Computed values

compound & space group & functional & volume per atom [Å³ per atom] \\
\hline
MnPt$_{2}$Fe & Cmmm & HSE06 hybrid DFT & 14.9 \\
TaHfVC$_{3}$ & I4mm & r2SCAN meta-GGA & 10.9 \\